Within DFT (r2SCAN), Ti2FeCo3Sn2 (space group Pn-3m) is found to have a net magnetic moment μ of 0.37 μB/atom.
Within r²SCAN+rVV10, BaZn<sub>2</sub>As<sub>2</sub> (space group P-3m1) is found to have a net magnetic moment μ of 0.00 μB/atom.
Within DFT (LDA), KCa<sub>2</sub>Y<sub>2</sub>ZrSb<sub>2</sub>Te<sub>2</sub>Cl (space group P4/nmm) is found to have a net magnetic moment μ of 0.00 μB/atom.
Within DFT (r2SCAN), K<sub>4</sub>Ce<sub>3</sub>O<sub>7</sub>(O<sub>2</sub>) (space group Cm) is found to have a net magnetic moment μ of 0.00 μB/atom.
BaCu2TiS4 (space group P3121) was studied in r²SCAN+rVV10, where its net magnetic moment μ equals 0.00 μB/atom.
Sr<sub>8</sub>LaTa<sub>6</sub>O<sub>24</sub> (space group P1) was studied in hybrid DFT (HSE06) (remark: the magnetic order is undecided), where its net magnetic moment μ equals 0.03 μB/atom.
Within r²SCAN+rVV10, Mg4As2Te (space group Fd-3m) is found to have a net magnetic moment μ of 0.00 μB/atom.
Within DFT (r2SCAN), MgTaNb<sub>2</sub> (space group Cmme) is found to have a net magnetic moment μ of 0.00 μB/atom.
Within DFT (r2SCAN), BaNb2O6 (space group C2/m) is found to have a net magnetic moment μ of 0.00 μB/atom.
sodium tetrasilicate (space group P-42<sub>1</sub>m) was studied in r²SCAN+rVV10, where its net magnetic moment μ equals 0.00 μB/atom.
Sr<sub>7</sub>Mg<sub>2</sub>Sb<sub>2</sub>Te<sub>6</sub> (space group P-3m1) was studied in r²SCAN+rVV10, where its net magnetic moment μ equals 0.00 μB/atom.
Ni<sub>3</sub>CuZn<sub>4</sub> (space group Pmm2) was studied in DFT (r2SCAN), where its net magnetic moment μ equals 0.00 μB/atom.